Computed values

Task: estimate the DD-RSH-CAM result for Cd on As's site in monoclinic As2Se3 (space group P21/c) (on the 4e site with 3 Se neighbours at a mean 2.42 Å) (remark: a charge may not be stable; this method missed its lab check).
Answer: transition level above valence band (+3/+1) 0.22 eV and transition level below conduction band (+3/+1) 1.93 eV

Task: estimate the r²SCAN+rVV10 result for h-BN (monolayer, free-standing), defect: Ru_N (remark: such values missed their lab check).
Answer: transition level above valence band (+1/0) 0.30 eV, transition level relative to the vacuum level (+1/0) -5.74 eV, transition level above valence band (0/-1) 3.21 eV and transition level relative to the vacuum level (0/-1) -2.84 eV